crystal & case & theory & remark & result \\
\hline
α-cristobalite SiO2(101) with 4.9 ≡Si-OH per nm² (one OH per surface Si bearing it) & etch step (*O)3SiF + HF(g) → (*O)2SiF2 + *OH (HF breaking the Si-O back bond, with a neighbouring group of the surface as the proton's relay), 1.63 nm² cell & ωB97M-V//r2SCAN+rVV10 & r2SCAN+rVV10 missed its lab check on barriers & activation energy from the adsorbed state 1.90 eV; apparent activation barrier relative to the separated reactants 1.28 eV; reverse activation barrier, Ea,rev 1.00 eV \\
otherwise H-covered Si(001)-2×1 with unrebonded SB steps & reaction CH3* + H* → CH4(g) (recombinative desorption) at two neighbouring atoms of a step's edge (Si-CH3 and Si-H), 4.73 nm² cell & HSE06-D3(BJ)//r2SCAN+rVV10 with a CCSD(T) cluster correction & r2SCAN+rVV10 missed its lab check on barriers; a spin crossing wasn't calculated; a state with two lone dangling bonds may have a lower, spin-polarized form & barrier height 3.28 eV \\